DFT results

1. clean AlN(10-10) surface with an adsorbed Re_3 cluster, energetically preferred flat adsorption geometry: r²SCAN+rVV10 shortest intracluster Re–Re distance 2.29 Å, shortest interatomic distance to N in the surface 1.95 Å, overall charge state of the cluster from Bader charge analysis -0.37 e, sum of the Hirshfeld spin moments of the cluster atoms 1.1 Bohr magnetons, adhesion energy of the cluster to the support, without cluster relaxation energy (positive = attractive) 7.60 eV